DFT results

Within GGA-PBEsol, hexagonal N6Nb5Ta (P-6m2) (at 20 GPa) is found to have a calculated Eg of 0.00 eV.
orthorhombic B7InN8 (Cmm2) (at 8 GPa) was studied in DFT-LDA, where its effective mass of electrons equals 0.73 m_0.
chalcopyrite MgN2Si (I-42d) was studied in GGA-PBE, where its effective mass of electrons equals 0.43 m_0.
La3Rh6Co2B6 (Fmmm) was studied in GGA-PBE, where its magnetization M equals 0.00 μ_B/atom.
Within GGA-PBEsol, a 2D slab of MoSe4V is found to have a DOS near EF (about ±0.2 eV) of 0.698 states/eV per atom and a largest atomic spin magnetic moment of 0.000 μB.
Within DFT-LDA, orthorhombic Ga2S2Se2Zn (Cmm2) is found to have an incompressibility of 57 GPa.
hexagonal C2GaTa (P63mc) was studied in r2SCAN meta-GGA, where its hole effective mass (harmonic mean over directions) equals 2.761 m_0.
beta-N4Sn3 (+1% biaxial strain in the (11-20) plane) was studied in GGA-PBE, where its length of lattice vector c equals 3.506 Å, its density equals 5.653 g cm⁻³, its mean nearest-neighbour distance equals 2.057 Å, its min. Sn–1NN distance equals 2.049 Å, its longest Sn bond length in the first coordination shell equals 2.083 Å and its (11-20) out-of-plane strain equals -1.186 %. When unstrained N4Sn3 (γ, spinel, Fd-3m) is measured, the density is 7.42 g/cm³.
monoclinic HfN4Zr3 (C2/m) was studied in r2SCAN meta-GGA (remark: doubtful: it includes the strain energy of another functional's geometry), where its enthalpy of formation equals -1.93 eV/atom.
Within r2SCAN+rVV10, PtP2SnSe6 (C2) (+1% uniaxial strain along [001]) is found to have an effective mass of electrons of 0.55 m_0.
Within MACE-MPA-0 (machine-learned potential), a 2D slab of SeTeW (+2.4% biaxial strain in its plane) is found to have a frequency of the lowest Γ-point optical mode (negative values denote imaginary frequencies) of 129.2 cm-1.
Within GGA-PBE, tetragonal LaNaO6Ti2 (I-42m) (-1.5% uniaxial strain along [001]) is found to have an atomic volume of 11.7 Å³/atom.